{"compound": "Sr2FeTaO6", "space_group": "P4/mmm", "system": "-0.8% uniaxial strain along [100]", "method": "GGA-PBEsol", "density of states within about 0.2 eV of the Fermi level [states/eV per atom]": 0.261, "spin polarisation near the Fermi level [%]": -42.98, "largest spin moment on one atom [μB]": 3.036}
{"compound": "SnSiO3", "space_group": "Pm-3m, no. 221", "method": "MACE-MPA-0 (machine-learned potential)", "bulk modulus [GPa]": 185}
{"compound": "InCuSe2", "space_group": "R3m, no. 160", "system": "uniaxial strain ε = +1% along [11-20]", "method": "PET-OMat-S (machine-learned potential)", "energy relative to the unstrained cell [meV/atom]": 0.446, "uniaxial stress, positive in tension [GPa]": 0.573}
{"compound": "SiC", "space_group": "P63mc, no. 186", "system": "(0001) biaxial strain, ε_∥ = +1.6%, ε_⊥ = 0", "method": "GGA-PBE", "hole mass (harmonic mean over directions) [m_e]": 0.522, "energy relative to the unstrained cell [meV/atom]": 9.413, "mean in-plane stress, positive in tension [GPa]": 8.762, "expt.": "unstrained SiC (6H, P63mc): hole mass = 1 m_e"}